Computed values

dicobalt silicide [Fm-3m, cubic], on the lattice of Ir2Si | PBEsol+SOC | net magnetic moment μ: 0.41 μB/atom
CsCl-type MnPd, -2.4% biaxial strain in the (001) plane | DFT (r2SCAN) (remark: not the ground state) | net magnetic moment μ: 2.31 μB/atom
CoC2N2S2 [C2/m] | DFT (LDA) | net magnetic moment μ: 0.16 μB/atom
Mo3Ge2Sn [P3m1] | hybrid DFT (HSE06) | net magnetic moment μ: 0.37 μB/atom